Computed values

K2AgIn3Se6 (C2/c), at the r2SCAN+rVV10 geometry
functional: HSE06 with spin-orbit coupling
calculated least direct gap: 1.99 eV

Eu2W3O12 (C2/c)
functional: r²SCANh
calculated least direct gap: 2.22 eV